r2SCAN run on Ce2H4S (No. 166) finished: magnetization = 0.24 T
r2SCAN run on HfZr2Ir (No. 121) finished: magnetization = 0.039 T, spin polarisation at the Fermi level = 6 %
r2SCAN run on Cd2AuPuO6 (No. 12) finished: magnetization = 0.24 T
r2SCAN+U+rVV10 run on CoSiF6·6H2O (No. 2) finished: magnetization = 0.16 T
r2SCAN run on La3CuGa2 (Pnma) finished: magnetization = 0.013 T, spin polarisation at the Fermi level = 37 %
r2SCAN run on Mn6RhPt (No. 123) finished: magnetization = 0.73 T, spin polarisation at the Fermi level = -43 %
r2SCAN run on La2NbRh3As4 (P-4m2) finished: magnetization = 0.053 T, spin polarisation at the Fermi level = 23 %
r2SCAN run on Mg24Zr5 (No. 217) finished: magnetization = 0.090 T, spin polarisation at the Fermi level = -20 %
r2SCAN run on Ba6AgAs (No. 163) finished: magnetization = 0.001 T
r2SCAN+rVV10 run on PaI5Br (No. 44) finished: magnetization = 0.005 T, spin polarisation at the Fermi level = 43 %
r2SCAN run on Ni2Pd9Ag (No. 123) finished: magnetization = 0.31 T, spin polarisation at the Fermi level = -45 %
r2SCAN+U+rVV10 run on MnSn2F6 (No. 15) finished: magnetization = 0.37 T